{"compound": "Cl solute at the Σ9 (114)[1-10] STGB in bcc Mo", "system": "interstitial, 2.37 solute atoms/nm²", "method": "r2SCAN", "nearest-neighbour Cl–Mo spacing (minimum) [Å]": 2.35, "Cl solute Bader net charge [e]": -0.90, "extra boundary-normal displacement of the grains compared with the clean boundary (positive = expansion) [Å]": 0.27}
{"compound": "Cl at the asymmetric 60° grain boundary (-9 3 4)/(-5 -1 20) in C11b MoSi2", "system": "lowest-energy configuration from the search, coverage 3.32 nm⁻²", "method": "r2SCAN", "remark": "the solute changed the boundary's structure; a lower structure may exist", "nearest-neighbour Cl–Mo spacing (minimum) [Å]": 2.41, "average net Bader charge per Cl solute atom [e]": -0.64, "mean atomic volume of the Cl solutes from Voronoi tessellation [Å³]": 19.1}